DFT results

Calculations on the reaction N-H* + MoO2Br2 → N-MoOBr2(OH)* on AlN(0001), with NH2 on three in four of the top Al atoms and NH3 on the rest (1.00 nm² cell) with HSE06-D3(BJ)//r2SCAN+rVV10 (remark: r2SCAN+rVV10 missed its lab check on barriers; a lower path may exist; a proton moves first, over the path's highest saddle; includes a surface proton's move; other bonds change too; the polar slab has an unscreened field) yield an activation barrier (from the adsorbed state) of 0.19 eV.
Calculations on the TS1 structure for attack of HCl on YCl2(H2O)-OY(OH)2(H2O) (a molecular model of Y2O3) leading to Y–O cleavage in water (3 further explicit waters, etchant at 1 mol/L, its parts already together, a path on which the metal first binds the new group; at this point: Y-Cl forms) with ωB97M-V/SMD//B3LYP-D4 yield a Y-O Wiberg bond order (bond to the leaving group) of 0.44, an intrinsic atomic orbital charge on the central Y of 1.23 e, an intrinsic atomic orbital charge on the leaving O of -0.82 e and a Y-Cl Wiberg bond order (forming bond) of 0.14.
Calculations on a Zn atom (bonded to 4 O at 1.84 to 2.05 Å) in a-InGaZnO (In:Ga:Zn = 1:1:2) (defect-free, quenched sample 6) with r2SCAN (remark: such values missed their lab check; a learned potential made the glass) yield a quadrupole coupling C_Q of ⁶⁷Zn of 26.3 MHz and a field-gradient asymmetry η of 0.81.
Calculations on interstitial H near the interface of HfO2/SiO2 on Si(001) (0.2 Å into the Si from interface 1, the upper (001) face of Si against SiO2, bonded to 2 Si at charge +1, bonded to 1 Si at charge -1) with HISS (remark: one site in one model; the same calculation in HSE06 missed its lab check) yield a transition level above valence band of Si (+1/0) of 0.83 eV and a transition level above valence band of Si (0/-1) of 1.28 eV.
Calculations on the gas-phase abstraction Ru(PhEt)(chd) + OH → Ru(cyclo[CH2CHCHCHCHCH])(PhEt) + H2O (PhEt: ethylbenzene, chd: 1,3-cyclohexadiene) with transition-state theory with Eckart tunneling on ωB97M-V//ωB97X-D3(BJ) (remark: not checked against measurements; in ωB97M-V at 300 °C it's limited by collisions, so only an upper bound; part of the path wasn't followed, so the barrier may be higher; overstated, as the saddle lies below the reactants) yield a log10 of the reaction probability per collision (100 °C, high-pressure limit) of 0.0, a log10 of the reaction probability per collision (200 °C, high-pressure limit) of 0.0, a log10 of the reaction probability per collision (300 °C, high-pressure limit) of -0.1 and a log10 of the reaction probability per collision (400 °C, high-pressure limit) of -0.3.
Calculations on the surface reaction MoO(OH)_ads → MoO2_ads + H_ads on single-crystal Mo(110) with rev-vdW-DF2 (remark: this method puts whole depositions too far uphill) yield a reaction energy (each species adsorbed separately) of -0.96 eV.
With r2SCAN+rVV10, we obtain for a Co atom (bonded to 3 C and N, and to Al of the surface) of intact adsorbed Co(CO)3(NO) on clean NiAl(110) (coverage 1.08 per nm²) a shortest bond length Co-C of 1.76 Å, a longest bond length Co-C of 1.94 Å, a bond length Co-N of 1.87 Å, a bond length Co-Al (to the surface) of 2.56 Å and a height above the adsorbate-free surface's top heavy atom of 2.0 Å.
With HSE06 on r2SCAN geometries, we obtain for an O atom (bonded to 4 Zn; to 1 In and 3 Zn without the defect; 3.00 Å from the defect) at an O vacancy holding one H (charge -1; as H on metal; the missing O was bonded to 1 Ga and 3 Zn; nearest metals Ga at 1.7 Å, Zn at 2.0 Å, Zn at 2.5 Å, Zn at 2.6 Å and Zn at 3.3 Å) in amorphous In-Ga-Zn oxide (In:Ga:Zn = 1:1:4) (remark: such values missed their lab check; a learned potential made the glass; it may ionize in a larger cell; metals trap two of the electrons, and in HSE06 such forms are almost never as stable as charge +1; includes a lasting rearrangement of the glass) a quadrupole coupling C_Q of ¹⁷O of 3.38 MHz.
With r2SCAN, we obtain for a substitutional Ru atom in diamond cubic silicon (charge 0) (remark: such values missed their lab check; one k-point can split like atoms by about 0.3 eV; the frozen core may make Si's shifts 10 to 20% too large) an initial-state Si 2p binding-energy shift from the perfect crystal (mean over 4 atoms 2.3 Å from the defect's centre) of -0.15 eV, an initial-state Si 2p binding-energy shift from the perfect crystal (mean over 11 atoms 3.8 Å from the defect's centre) of -0.03 eV and an initial-state Si 2p binding-energy shift from the perfect crystal (mean over 4 atoms 4.5 Å from the defect's centre) of -0.04 eV.
With r2SCAN+rVV10, we obtain for individual Pd atom on a free-standing 1H-WSe2 membrane with a hole of one W atom and the six Se atoms bonded to it (where it lands, in a periodic sheet of 74 atoms) (remark: the spin state depends on the k-mesh) a highest filled level relative to the vacuum (on the atom's side) of -5.23 eV and a lowest empty level relative to the vacuum (on the atom's side) of -4.98 eV.
Calculations on the isolated neutral Ca–Cs diatomic system (lowest electronic state found, relative to the separate atoms) with scalar-relativistic r2SCAN (remark: not checked against measurements) yield an interaction energy (0.6 Å apart) of 1057.8 eV, an interaction energy (0.7 Å apart) of 637.8 eV, an interaction energy (0.8 Å apart) of 412.6 eV, an interaction energy (0.9 Å apart) of 280.6 eV, an interaction energy (1 Å apart) of 194.8 eV and an interaction energy (1.1 Å apart) of 134.7 eV.
With ωB97X-D3(BJ), we obtain for gaseous GeCl3(OH)⁺ (doublet, cation of: trichloro(hydroxy)germane) a largest Cl-Ge-O angle of 121 degrees.
Calculations on an O atom (bonded to 2 In and 1 Ga at 1.87 to 2.23 Å) in a-InGaZnO (In:Ga:Zn = 5:1:6) (defect-free, quenched sample 4) with r2SCAN with semicore states (remark: such values missed their lab check; a learned potential made the glass) yield a quadrupole coupling C_Q of ¹⁷O of 5.06 MHz.
Calculations on an isolated pair of neutral Ge and Re atoms (lowest electronic state found, classical scattering by the repulsive part of the potential, by centre-of-mass energy) with scalar-relativistic LDA (remark: not checked against measurements) yield a momentum-transfer cross section (at 100 eV) of 4.54 Å², a momentum-transfer cross section (at 300 eV) of 2.93 Å², a momentum-transfer cross section (at 1000 eV) of 1.67 Å² and a momentum-transfer cross section (at 3000 eV) of 0.943 Å².
Calculations on a substitutional K atom in cubic diamond (carbon) (charge +1, 2 unpaired electrons, no free-carrier scattering, 1e20 defects/cm³) with PBEsol (partly with r2SCAN force constants) + T-matrix and Boltzmann transport (remark: the same calculation in r2SCAN missed its lab check on dopants that give free carriers; leaves out scattering by the defect's spin or reorientation; from a small supercell, whose images affect the defect strongly; rough, as it relaxed to another structure than r2SCAN's; that move may be an artifact of one k-point; rough, as its distortion may be an artifact of one k-point) yield a lattice thermal conductivity at 300 K (with only the defect's mass change) of 834 W/(m K) and a lattice thermal conductivity at 300 K (with only the defect's force-constant change) of 590 W/(m K).
With optB88-vdW//rev-vdW-DF2, we obtain for the reaction Ti(C2H5)CpCl2* → Ti(C2H4)CpCl2* + H* on Al-terminated γ-TiAl(110) (remark: this method puts whole depositions too far uphill) a reaction energy (each species adsorbed separately) of 0.18 eV.